DFT results

* Y2Pd6B(112) surface [#123]: r2SCAN surface energy σ 1.32 J/m^2
* LiFeSiO4(010) surface [#62]: r2SCAN (remark: may be polar) surface energy σ 1.15 J/m^2
* Cd3Ga3SbSi2O14(11-21) surface [#150]: PBEsol (remark: may be polar) surface energy σ 1.02 J/m^2
* Sc4Ge3(321) surface [#220]: r2SCAN surface energy σ 1.47 J/m^2
* CuHgZnBeAlTe5 [C2], (10-1) surface: r²SCAN+rVV10 surface energy σ 0.46 J/m^2
* BaMgAl(001) surface [#129]: r2SCAN surface energy σ 0.28 J/m^2
* BaTiN2(011) surface [#61]: r2SCAN (remark: perhaps lowered by a distortion) surface energy σ 1.29 J/m^2
* Ti3BN(100) surface [#12]: r2SCAN surface energy σ 2.19 J/m^2
* Y2AcS4(023) surface [#63]: r2SCAN surface energy σ 0.74 J/m^2
* CrSn3Ge3Te7(10-11) surface [#146]: r2SCAN (remark: perhaps lowered by a distortion) surface energy σ 0.22 J/m^2
* HfZn [Pm-3m], (310) surface: r2SCAN surface energy σ 2.14 J/m^2
* Ru3IrGaGe3(3-1-21) surface [#146]: r2SCAN surface energy σ 1.80 J/m^2
* Ir2Si(211) surface [#129]: r2SCAN surface energy σ 1.67 J/m^2
* LiGdHg14Be4Se20(100) surface [#1]: r²SCAN+rVV10 surface energy σ 0.44 J/m^2
* Ag2CdSiTeSe3(111) surface [#8]: r2SCAN surface energy σ 0.29 J/m^2
* Th2GeC(10-17) surface [#166]: r²SCAN+rVV10 surface energy σ 1.27 J/m^2
* AlSb(100) surface [#136]: r2SCAN surface energy σ 0.45 J/m^2
* Tl3NbS4 [I-43m], (110) surface: r²SCAN+rVV10 (remark: may be polar) surface energy σ 0.67 J/m^2
* Zr3Ru2OsB3(30-1) surface [#10]: r2SCAN surface energy σ 3.05 J/m^2
* Ni3V2O8(01-12) surface [#166]: r2SCAN surface energy σ 1.14 J/m^2
* LiCuO2(001) surface [#115]: r²SCAN+U+rVV10 surface energy σ 0.31 J/m^2
* SrLaGa3O7(110) surface [#35]: r2SCAN surface energy σ 1.53 J/m^2
* ZrMnGe(11-20) surface [#189]: r2SCAN surface energy σ 1.95 J/m^2
* WCoB [Pnma], (101) surface, no spin: r2SCAN surface energy σ 3.98 J/m^2